Q: What does DFT-r2SCAN give for Sr2Au3Ga4Si2 (No. 65)?
A: The volume-normalized absorption cross section of a small nanosphere in water (400–700 nm) is 19 μm²/μm³ and the volume-normalized absorption cross section of a small nanosphere in water (700–1350 nm) is 5.5 μm²/μm³.

Task: estimate the DFT-r2SCAN result for Cu4Au3 (No. 139).
Answer: volume-normalized absorption cross section of a small nanosphere in water (400–700 nm) 29 μm²/μm³ and volume-normalized absorption cross section of a small nanosphere in water (700–1350 nm) 1.7 μm²/μm³